First-principles data

At the r²SCAN+rVV10//rev-vdW-DF2 level, adsorbed MoO2I2 on silicon-terminated MoSi2(10-11) (hexagonal polymorph) (remark: the same calculation in rev-vdW-DF2 missed its lab check) shows an adsorption energy (negative if bound) of -4.06 eV and a formation energy (against Mo(s), HI(g), H2O(g) and H2(g)) of -4.47 eV.

At the r²SCAN+rVV10//rev-vdW-DF2 level, an adlayer of NH2 on Rh(111) (1.01 nm² cell) (remark: lies above a mixture of thinner and denser layers in rev-vdW-DF2; the slab's lower magnetic state isn't used) shows a mean formation energy per adsorbate (9.9 per nm², against NH3(g) and H2(g)) of -0.14 eV.

According to r²SCAN+rVV10, single Fe atom on suspended graphene with a one-ring pore (six C atoms removed) and O substituted at its 6 rim sites (remark: not checked against measurements; the atom falls into the opening, which then holds it; a hop in from further out wasn't calculated; leaving the opening costs more) has a barrier to pass through the sheet from where it lands of 0.00 eV.

At the harmonic transition-state theory on optB88-vdW//rev-vdW-DF2 level, the reaction HCOOH* → COOH* + H* on Mo(110) precovered with 5.3 Cl per nm² (1.12 nm² cell) (remark: the same calculation in rev-vdW-DF2 missed its lab check on clean surfaces' barriers; the layer rearranges into a higher form than its reference, and a lower one may exist; the barrier may be too high, as the path starts above the reactants' lowest state) shows a log10 of the forward rate constant in s⁻¹ (200 °C) of 9.5, a log10 of the forward rate constant in s⁻¹ (300 °C) of 10.2 and a log10 of the forward rate constant in s⁻¹ (400 °C) of 10.6.